Simulation summary

- YbSn3 in Pm-3m: SevenNet-l3i5 (machine-learned potential) formation energy -0.43 eV per atom [measured: formation enthalpy -45.86 kcal/mol (AuCu3 type, 298 K, DTA)]
- CaPd₂PAs in I4mm, point defect Bi_As, 1 in 9: r²SCAN substitution energy 1.19 eV
- RbHS in Cmcm, neutral point defect Hᵢ, 24-atom cell, from the pure elements: PBEsol formation energy 1.68 eV
- Ba2TiSnO6 in Fm-3m, neutral Ti interstitial, 40-atom cell: B3LYP calculated gap between filled and empty levels 1.730 eV, net spin moment of the cell 2 μB, largest spin moment on one atom 0.787 μB
- (110) Co₃Cu₂Al₈ surface in Cmmm, 6.5 Å film: PBEsol work function 4.25 eV
- AgCl in R3m, point defect S_Cl (site 2 of 4), 1 in 16: HSE06 (remark: doubtful) net spin moment of the cell 1 μB
- (100) SrZnRhSn₂ surface in P4/nmm, 9.1 Å film: r²SCAN density of states within about 0.2 eV of the Fermi level 0.514 states/eV per atom
- CuNi₂Au₃Ag₃In₆ in R3: GAM (remark: doubtful: it includes the strain energy of another functional's geometry) formation energy 0.08 eV per atom
- (111) Ca₆Mg₂N surface in Fm3̄m, 17.7 Å film: WC calculated band gap 0.00 eV
- Mg₂Pd₅Al in Pbam: r²SCAN lattice constant a 5.442 Å, lattice constant b 10.62 Å, lattice constant c 4.124 Å
- HfSSe, neutral point defect Se_Hf (next to 2 S and 4 Se) in a sheet, 36-atom cell, from the pure elements: SevenNet-0 (machine-learned potential) formation energy 4.88 eV
- CaPuO₄ in R3̄m, neutral point defect V_O (10-fold site), 24-atom cell, from the pure elements: MACE-MPA-0 (machine-learned potential) formation energy 0.35 eV
- Rb₂BaCd₂SeS₃ in Cm: HSE06 formation energy -1.26 eV per atom
- Ti₅Ni₅Ge₆ in Pm, neutral point defect Ti_Ni (site 4 of 4), 32-atom cell, from the pure elements: LDA (remark: doubtful: it includes the strain energy of another functional's geometry) formation energy -0.94 eV
- Ca₃FeN₃ in Cmcm: PET-OMat-S (machine-learned potential) (remark: without LO-TO splitting) highest zone-center phonon frequency 650 cm⁻¹
- Na2Li2CaBi2 in R-3m, (11-20) surface, 7.4 Å film: HSE06 calculated band gap 0.94 eV
- Sr₃Zn₃Ga in P1̄, point defect Al_Zn (next to 2 Zn), 1 in 12: PET-MAD-S 1.6 (machine-learned potential) substitution energy 0.05 eV
- NbWMoS6 in P3m1, Ta substituting for Nb, 1 in 4: HSE06+D3(BJ) (remark: doubtful: the cells may differ in a second way, such as a distortion that only some of them made, so their differences needn't come from the stated change) density of states within about 0.4 eV of the Fermi level 0.182 states/eV per atom
- MnN4H8Cl2 in C2/m, neutral Mn-on-Cl antisite, 30-atom cell: HSE06 calculated widest gap near the Fermi level 1.338 eV, calculated gap between filled and empty levels 1.017 eV, net spin moment of the cell 14 μB, largest spin moment on one atom 4.486 μB
- (101) Cd₂GeSe₄ surface in I4̄2m, 5.2 Å film: r2SCAN+rVV10 electron affinity 3.77 eV
- (100) TaWO₄ surface in Pmn2₁, 5.5 Å film: PBEsol ionization potential 4.30 eV
- cubic perovskite BaZrO₃, neutral point defect Fᵢ, 40-atom cell: TASK net spin moment of the cell 1 μB, largest spin moment on one atom 0.660 μB
- La₆Ru₂Zn in C2/m: optB88-vdW density of states within about 0.2 eV of the Fermi level 1.031 states/eV per atom
- Ca₂RhAgN in P4/mmm: PBEsol elastic constant C33 335.4 GPa, elastic constant C44 33.71 GPa, Poisson's ratio (Hill average) 0.276, longitudinal speed of sound in a polycrystal 5.105 km/s, transverse speed of sound in a polycrystal 2.842 km/s, elastic Debye temperature 355.4 K